First-principles data

Compound, System, Method, Remark, Ge Bader charge (ground state) [e], "QTAIM charge of Ge in the presence of the core hole, including the hole's charge [e]"
(2×1)-reconstructed Ge(100) surface with each dimer atom capped by one H, "surface Ge atom (bonded to 3 Ge, and to N of the adsorbate; level with the adsorbate-free surface's top heavy atom) beside the adsorbed product of the step Ge-H* + SiMe3(NMe2) → Ge-NMe2* + SiHMe3, coverage 0.78 per nm²", r2SCAN on r2SCAN+rVV10 geometries, the product may have lower forms, 0.57, 0.31